PtV₂Se₆ in #12, (010)-layered antiferromagnetic order / HSE06+D3(BJ) / calculated band gap: 0.00 eV